First-principles data

Calculations on rhombohedral Ba3Sb2 (No. 167) with r2SCAN+rVV10 yield an electron band mass of 0.28 m0.
With r2SCAN+U+rVV10, we obtain for rhombohedral Mn2ZnCs3Cl9 (No. 160) an electron band mass of 0.79 m0.
With DFT (r2SCAN), we obtain for α-SrSiO3 (C2/c) an electron band mass of 0.48 m0.
With DFT (r2SCAN), we obtain for orthorhombic PaNiPb2S5 (No. 36) an electron band mass of 6.70 m0.
Calculations on K2HfTeSe2 (Cmcm) with r2SCAN+rVV10 yield an electron band mass of 0.57 m0.
With DFT (r2SCAN), we obtain for rhombohedral NpBa3NaO6 (No. 167) an electron band mass of 20.00 m0.
With r2SCAN+rVV10, we obtain for orthorhombic Sb3AsS6 (No. 26) an electron band mass of 0.46 m0.
Calculations on FeAlO3 (Pnma) with r2SCAN+U yield an electron band mass of 9.10 m0.
With DFT (r2SCAN), we obtain for monoclinic K2OHBr (No. 11) an electron band mass of 0.44 m0.
Calculations on monoclinic TlCoS2O8 (No. 12) with r2SCAN+U yield an electron band mass of 6.40 m0.
With r2SCAN+rVV10, we obtain for Cs3Pm3PaS8 (R-3m) an electron band mass of 0.65 m0.
With DFT (r2SCAN), we obtain for YAgO2 (Pnma) an electron band mass of 0.91 m0.
With r2SCAN+rVV10, we obtain for hexagonal InY2CsSe4 (No. 187) an electron band mass of 0.73 m0.
With r2SCAN+U+rVV10, we obtain for triclinic FeCuI2Cl2 (No. 1) an electron band mass of 17.00 m0.
With DFT (r2SCAN), we obtain for orthorhombic NaB15 (No. 24) an electron band mass of 0.62 m0.
Calculations on monoclinic NpPm2Rb2S6 (No. 12) with r2SCAN+rVV10 yield an electron band mass of 5.40 m0.